{"formula": "hydroxylated (101) face of α-cristobalite SiO2 with 4.9 OH nm⁻² present as single silanols", "case": "gain peak (mostly the C-C stretch of CH bonded to two C) in the infrared difference spectrum (after less before, reacting groups only, field normal to the surface, 20 cm-1 line width) of the step O-H* + SiPh(OMe)3 → O-SiPh(OMe)2* + MeOH, 1.6 nm² surface cell", "xc": "r2SCAN+rVV10", "remark": "not checked against measurements; the product may have lower forms", "IR intensity gained per cell (single-line equivalent at equal height) [km/mol]": 3.1}
{"formula": "H-terminated Si(001)-(2×1)", "case": "gain peak (mostly the symmetric B-H stretch of BH2 bonded to two Ge) in the infrared difference spectrum (after less before, reacting groups only, field normal to the surface, 20 cm-1 line width) of the step BH3(g) + H* → BH2* + H2(g) (at a surface Ge atom next to Ge), 2.4 nm² surface cell", "xc": "r2SCAN+rVV10", "remark": "not checked against measurements; this method's intensities are noisy on Si and Ge, and weak ones by twofold or more; the product may have lower forms", "IR intensity gained per cell (single-line equivalent at equal height) [km/mol]": 22}